Simulation summary

1. Zr4AuC3 (P63/mmc, No. 194): r2SCAN permittivity at 633 nm (ε1) 0.48, permittivity at 633 nm (ε2) 18
2. Na4Pt3 (P6/mmm): r2SCAN permittivity at 633 nm (ε1) -5.2, permittivity at 633 nm (ε2) 7.2
3. Y6SnSe5 (C2/m, No. 12): r2SCAN+rVV10 permittivity at 633 nm (ε1) 2.8, permittivity at 633 nm (ε2) 4.4
4. Zr3CoNi (C2/m, No. 12): r2SCAN permittivity at 633 nm (ε1) -5.6, permittivity at 633 nm (ε2) 23
5. Sc7Sb (Fm-3m, No. 225): r2SCAN permittivity at 633 nm (ε1) -3.5, permittivity at 633 nm (ε2) 17
6. La2TaIr4Si3 (P-4m2, No. 115): r2SCAN permittivity at 633 nm (ε1) 7.6, permittivity at 633 nm (ε2) 13
7. HfNiZn (P-62m): r2SCAN permittivity at 633 nm (ε1) 10, permittivity at 633 nm (ε2) 26
8. La3NiIr2Zn3 (P-62m, No. 189): r2SCAN permittivity at 633 nm (ε1) -1.3, permittivity at 633 nm (ε2) 25
9. FeCo2InC (P4/mmm, No. 123): r2SCAN permittivity at 633 nm (ε1) 3.2, permittivity at 633 nm (ε2) 19
10. Pb6S5 (C2/m, No. 12): r2SCAN+rVV10 permittivity at 633 nm (ε1) 11, permittivity at 633 nm (ε2) 7.4
11. CaY2GeC (P4/mmm, No. 123): r2SCAN permittivity at 633 nm (ε1) 8.0, permittivity at 633 nm (ε2) 14
12. full-Heusler LiRhGa2: r2SCAN permittivity at 633 nm (ε1) -3.3, permittivity at 633 nm (ε2) 5.5